Calculated properties

* the reaction CH3CH(CH2)OH* → CH3CH(CH)OH* + H* on Co(0001): rev-vdW-DF2 (remark: not checked against measurements) reaction energy at infinite separation of the adsorbed species -0.20 eV
* InGaZnO₄ in No. 10, O-O pair (Oᵢ–Oᵢ), cation-ordered cell, minimum-energy defect configuration for every charge state: hybrid DFT (HSE06) (remark: the pair may not be bound; not checked against measurements) Fermi level above E_V at which the stable charge state changes between 0 and -2, for a hydrostatic volume change of -1.5% 2.478 eV, Fermi level above E_V at which the stable charge state changes between 0 and -2, for a hydrostatic volume change of +1.5% 2.533 eV, CTL (0/-2) referenced to the valence band edge, -2% in-plane biaxial strain on (001) 2.509 eV, CTL (0/-2) referenced to the valence band edge, +2% in-plane biaxial strain on (001) 2.460 eV, Fermi level above E_V at which the stable charge state changes between 0 and -2, at -1% strain under uniaxial stress along [100] 2.529 eV, Fermi level above E_V at which the stable charge state changes between 0 and -2, at +1% strain under uniaxial stress along [100] 2.487 eV
* Al7BN8 in Cm, interstitial Mg, an ordered alloy: hybrid DFT (HSE06) (remark: a lower state may be missing; the guest may have taken a host atom's site; the carriers may be the host's own; a charge may not be stable; the host's gap may be too narrow; this method missed its lab check) (2+/+) double donor level above the valence band 2.89 eV, (2+/+) double donor level below the conduction band 2.17 eV, (+/0) donor level above the valence band 3.03 eV, (+/0) donor level below the conduction band 2.03 eV
* a-In–Ga–Zn–O with cation ratio In:Ga:Zn = 3:1:1, In atom (bonded to 6 O; 3.97 Å from the defect) at an O vacancy holding one H (charge -1; as H on metal; the missing O was bonded to 3 In; nearest metals In at 1.8 Å, In at 2.0 Å, In at 2.5 Å, Zn at 2.6 Å and In at 3.6 Å): LAK on r²SCAN geometries (remark: such values missed their lab check, which had only other elements; a learned potential made the glass; metals trap two of the electrons, and in HSE06 such forms are almost never as stable as charge +1) indium-115 quadrupolar coupling C_Q -172 MHz